Computed values

Li3Al2 (R-3m) / DFT (PBEsol) / electrical resistivity at 300 K: 10 μΩ-cm
Sc2RuBe (P4/mmm) / DFT (r2SCAN) / electrical resistivity at 300 K: 17 μΩ-cm